{"formula": "wurtzite GaN with Gd on 33.3% of the cation sites", "case": "(0001) film at -1% biaxial strain, one quasi-random Ga32Gd16N48 cell, lowest unconstrained path found for polarization reversal in 48 formula units", "xc": "HSE06 on r²SCAN+rVV10 geometries", "remark": "4f levels left out", "computed electronic band gap (at the transition state) [eV]": 2.65}
{"formula": "V_N–F pair near the Si3N4/GaN heterointerface on the polar faces", "case": "Si3N4/GaN interface #1 (Ga-polar, (0001)), 5.1 Å on the amorphous Si3N4 side", "xc": "HISS", "remark": "one site in one model; a metastable level in HSE06; includes a wider rearrangement of the stack; the same calculation in HSE06 missed its lab check", "ε(+1/0) − E_VBM, GaN [eV]": 2.66}
{"formula": "YAG (Y3Al5O12)", "sg": "Ia-3d", "case": "Ag on Al's site, on the 16a site with 6 O neighbours at a mean 1.92 Å", "xc": "r²SCAN with HSE06 band edges", "remark": "such peaks were too low in GaN", "peak emission energy Eem for electron capture at charge 0 (if radiative) [eV]": 2.21}
{"formula": "polar o-ZrO2 with 6.25% of the cations replaced by Mg and 3.12% of the O sites left vacant as compensation", "case": "uniform switching through the tetragonal structure, (111) film, ε_biax = 0%, one quasirandom Zr30Mg2O62 cell", "xc": "r²SCAN+rVV10", "remark": "not checked against measurements; the tetragonal structure is distorted", "polarization reversal barrier [meV per formula unit]": 13.5, "reaction energy of polarization switching, E_final − E_initial, without dopant rearrangement [meV per formula unit]": 0.8, "spontaneous polarisation along c, taken as half the switched charge [μC cm⁻²]": 43.9, "Ps along the film normal [μC cm⁻²]": 25.4}
{"formula": "16-formula-unit anatase TiO2 cell containing 1 substitutional Er_Ti and 1 interstitial H_i", "case": "lowest-energy configuration found, zero stress, space group Pm, axes of the ideal anatase cell with a ≤ b", "xc": "DFT-PBEsol", "remark": "the same calculation in PBEsol on the r2SCAN+rVV10 structure missed its lab check", "a-axis high-frequency permittivity ε∞": 6.38, "electronic dielectric constant ε∞ along b": 6.51, "optical-frequency dielectric constant for E ∥ c": 5.95}
{"formula": "amorphous indium zinc oxide with an atomic In:Zn ratio of 5:1", "case": "In atom (bonded to 5 O; 3.35 Å from the defect) at an O vacancy holding two H (charge +2; as one H on metal and a hydroxyl; the missing O was bonded to 2 In and 1 Zn; nearest metals Zn at 1.8 Å, In at 2.2 Å, In at 2.5 Å, In at 3.4 Å and In at 3.4 Å)", "xc": "HSE06 on r²SCAN geometries", "remark": "such values missed their lab check, which had only other elements; a learned potential made the glass", "¹¹⁵In NQCC (C_Q) [MHz]": 326}
{"formula": "amorphous oxide with a metal composition of In:Ga:Zn = 2:3:1", "case": "O atom (neighbours Ga at 1.87 Å (which has 4 O), Ga at 1.88 Å (4 O), Ga at 1.92 Å (4 O); 2.9 Å from the defect) at an O vacancy (charge 0; the missing O was bonded to 1 In and 2 Ga; nearest metals Ga at 1.6 Å, In at 1.7 Å, Ga at 2.8 Å, Ga at 3.2 Å and Ga at 3.6 Å)", "xc": "LAK with a full core hole on r²SCAN geometries", "remark": "such values missed their lab check; a learned potential made the glass; includes a lasting rearrangement of the glass", "defect-induced shift of the same atom's O K-edge onset [eV]": 0.54, "shift in the center of gravity of the O K-edge absorption relative to the same atom without the defect [eV]": 0.16}
{"formula": "SiH2Cl2 adsorbed on Si-terminated NbSi2(10-12) precovered with 16.9 Nb per nm²", "case": "1.53 nm² cell", "xc": "RPBE//rev-vdW-DF2", "remark": "the same calculation in rev-vdW-DF2 missed its lab check on clean surfaces; the surface itself rearranges; an adsorbed state may be short-lived; it may split as it lands; the layer has a lower arrangement that the search missed; the layer is metastable", "ΔE_ads (negative for stable adsorption) [eV]": -2.37}
{"formula": "reaction Al(CH3)2(Cp)* → Al(CH3)2* + (Cp)* on Al/Cu-terminated η2-CuAl(001) (axes b < c < a)", "xc": "RPBE//rev-vdW-DF2", "remark": "this method puts whole depositions too far uphill", "reaction energy for separately adsorbed reactants and products [eV]": -0.23}
{"formula": "polar orthorhombic ZrO2 (space group 29) with a cation-site Sn fraction of 6.25%", "case": "epitaxially strained to the (001) plane of the polar phase at 0% biaxial strain, in its own lowest-energy orientation, single Zr30Sn2O64 SQS", "xc": "HSE06 on r²SCAN+rVV10 geometries", "remark": "not checked against measurements", "computed electronic band gap (counting any defect levels) [eV]": 5.30}
{"formula": "gaseous CoCp(CO)(SMe2)⁺", "case": "cation of: carbonyl(cyclopentadienyl)(dimethyl sulfide)cobalt", "xc": "ωB97M-V//ωB97X-D3(BJ)", "ground-state 2S + 1 value": 2}
{"formula": "amorphous Ga-Zn oxide (Ga:Zn = 1:2)", "case": "Zn atom (bonded to 3 O; to 4 O without the defect; 1.95 Å from the defect) at an O vacancy (charge 0; the missing O was bonded to 1 Ga and 3 Zn; nearest metals Zn at 1.4 Å, Ga at 1.7 Å, Zn at 1.9 Å, Zn at 2.4 Å and Zn at 3.4 Å)", "xc": "LAK on r²SCAN geometries", "remark": "such values missed their lab check; a learned potential made the glass", "nuclear quadrupole coupling constant C_Q of ⁶⁷Zn [MHz]": 21.3}
{"formula": "gold (Au)", "sg": "Fm-3m", "case": "under (111)[1-10] shear, all other stress components relaxed", "xc": "DFT-r2SCAN", "d(Au–Au) (most elongated Au–Au bond, shear strain γ = 0%) [angstrom]": 2.917, "d(Au–Au) (most elongated Au–Au bond, shear strain γ = 1.4%) [angstrom]": 2.932, "d(Au–Au) (most elongated Au–Au bond, shear strain γ = 3.5%) [angstrom]": 2.959, "d(Au–Au) (most elongated Au–Au bond, shear strain γ = 5.2%) [angstrom]": 2.986, "d(Au–Au) (most elongated Au–Au bond, shear strain γ = 6.1%) [angstrom]": 3.002, "d(Au–Au) (most elongated Au–Au bond, shear strain γ = 7%) [angstrom]": 3.018}
{"formula": "2H-phase MoS2 (P63/mmc) with 6.25% substitution of O for S (dopant density 2.3×10²¹ cm⁻³)", "case": "bulk van der Waals crystal, ordered neutral dopants, lattice fixed at undoped-host r2SCAN+rVV10 values, 3m site", "xc": "r²SCAN+rVV10", "remark": "not checked against measurements", "average distance from O to its nearest neighbors [angstrom]": 2.080, "displacement of the O atom from its ideal lattice site [angstrom]": 0.46, "average nearest-neighbor distance of the replaced atom in the undoped crystal [angstrom]": 2.405}
{"formula": "N dangling bond (backed by two Si) with added F near the interface of Si3N4 on the polar faces of Al0.25Ga0.75N", "case": "Si3N4/Al0.25Ga0.75N interface #2 (N-polar, (000-1)), 1.8 Å on the amorphous Si3N4 side", "xc": "TASK", "remark": "one site in one model; a metastable level in HSE06; the glass itself may hold the carrier; a lower structure may be missing; a nearby site is lower; a lower state of another sort isn't counted; the carrier is trapped on other atoms nearby; the same calculation in HSE06 missed its lab check", "ε(+1/0) − E_VBM, Al0.25Ga0.75N [eV]": 0.78}
{"formula": "HfO2(-111) (monoclinic, hydroxylated, 2.3 terminal OH nm⁻² + 2.3 bridging OH nm⁻²)", "case": "surface Hf atom (bonded to 7 O; 1.5 Å below the adsorbate-free surface's top heavy atom) beside reacted Ta(NtBu)(NEt2)3 (turned into C16H40N4Ta (with H from the slab, on O)), θ = 0.57 nm⁻²", "xc": "HSE06 ΔSCF on r²SCAN+rVV10 geometries", "remark": "its lab check passed, but had no case like this; other products may be lower; less sure for a transition metal in a compound", "Hf 4f7/2 relative binding energy (substrate line set to zero) [eV]": -0.20}
{"formula": "the reaction Ir(CH2CHCHCH2)(Cp)* + O* → Ir(CH2CHCHCH2)* + cyclo[CH(O)CHCHCHCH]* on Ir(111) precovered with 7.4 O per nm²", "case": "1.61 nm² cell", "xc": "rev-vdW-DF2", "remark": "this method missed its lab check on clean surfaces' barriers; the barrier may be too high, as the path starts above the reactants' lowest state; the path may rise further; only an estimate, as no saddle converged", "activation energy relative to the separately adsorbed reactants [eV]": 2.40}
{"formula": "the aqueous cleavage of the Si-N bond of Si(NH2)3-NH2 (a cluster model of silicon nitride) by OH⁻", "case": "6 further explicit waters, etchant at 1 mol/L, associative path", "xc": "LC-ωPBE-D3(BJ)/SMD//B3LYP-D4", "remark": "this method missed its lab check; in ωB97M-V/SMD it lies below a neighboring minimum, so is no barrier from that side", "Gibbs free energy change from the isolated reactants to the second transition state (hydrogen transfer) at 25 °C [kJ/mol]": 19.4, "relative Gibbs energy of TS3 (Si-N scission and H transfer, 25 °C, separated reactants = 0) [kJ/mol]": 8.5}
{"formula": "MgZnO2(Pmc21):Ge_Zn 12.5%, 2.6×10²¹ cm⁻³", "case": "ordered-alloy crystal, periodically repeated neutral dopant, fixed undoped r2SCAN cell, mirror-only (m) site, no spin–orbit coupling", "xc": "TASK on r²SCAN geometries", "remark": "not checked against measurements; the host is distorted throughout the cell; another form is close in energy, and other methods may prefer it", "VBM shift upon doping, with host-core alignment [eV]": -0.038, "band-unfolding weight of the VBM state [%]": 67, "percentage contribution of germanium to the valence band maximum (VBM) [%]": 0.1}
{"formula": "otherwise clean GaP(110) surface", "case": "reaction PHC(CH3)3* → PH* + H* + CH2C(CH3)2(g) (β-hydride elimination; the group's β H atom goes to a surface P atom that is bonded to its site) at two bonded surface atoms (Ga-PHC(CH3)3 and P-H), 1.25 nm² surface cell", "xc": "rev-vdW-DF2//r²SCAN+rVV10", "remark": "not checked against measurements", "ΔE_rxn (separated products) [eV]": 1.58, "energy of reaction to the adsorbed products (desorption not included) [eV]": 1.18, "energy needed to release the adsorbed product into the gas phase [eV]": 0.41}
{"formula": "C on O's site near the interface of amorphous Al2O3 on bixbyite In2O3(001)", "case": "2.5 Å into the bixbyite In2O3 from interface 1", "xc": "HISS", "remark": "one site in one model; shallow levels aren't counted; the defect moves or rebonds away from this site; includes a wider rearrangement of the stack", "energetically favored charge state for a Fermi energy at the top of the bixbyite In2O3 valence band [e]": 6, "most stable charge state for EF at the bixbyite In2O3 CBM [e]": 2}
{"formula": "rhombohedral LAO", "case": "missing oxygen atom, net spin moment: 1 μB for charge +1, 0 μB for charge 0", "xc": "HSE06 + one-dimensional multiphonon theory", "remark": "such values missed their lab check badly, and real capture can be far faster", "σn (direct multiphonon, 300 K, q = +1) [cm²]": 2e-14, "σn (direct multiphonon, 150 K, q = +1) [cm²]": 2.7e-14, "σn (direct multiphonon, 450 K, q = +1) [cm²]": 1.9e-14, "electron capture coefficient Cn at room temperature by direct multiphonon capture, initial charge state +1 [cm³/s]": 3.1e-07, "thermal activation energy of σn near 300 K, electron capture at q = +1 [eV]": 0.00}
{"formula": "aqueous Al-N scission with OH⁻ as the etching species (AlCl2(H2O)-NHAl(OH)2(H2O) cluster for AlN)", "case": "hydrolysis reaction, 3 additional explicit waters, etchant concentration 1 mol/L", "xc": "r²SCAN-D4/SMD//B3LYP-D4", "remark": "this method missed its lab check; includes the metal's uptake of water; the metal may hold too few waters; forms with a further bridge, which can be much lower, were left out", "Gibbs free energy of association of the separated reactants into the reactant complex at 25 °C [kJ/mol]": -59.1, "Gibbs energy of activation Δ‡G from separated reactants (aluminum–nitrogen bond cleavage, T = 25 °C) [kJ/mol]": -21.9, "relative free energy of the product complex (PC) at 25 °C, with the sum of the isolated reactants set to zero [kJ/mol]": -111.3}
{"formula": "interstitial H near the interface of SiO2 on GaN(1-100)", "case": "2.1 Å into the amorphous SiO2 from interface 1, bonded to 1 O at charge +1, bonded to 1 Ga at charge -1", "xc": "TASK", "remark": "one site in one model; its depth differs with its charge; the same calculation in HSE06 missed its lab check", "ε(+1/-1) − E_VBM, GaN [eV]": 2.92}